Calculated properties

r²SCAN run on Y2RhPd [Fm-3m] finished: intensity reflection coefficient at 450 nm = 36 %, intensity reflection coefficient at 550 nm = 45 %, intensity reflection coefficient at 633 nm = 54 %, intensity reflection coefficient at 650 nm = 55 %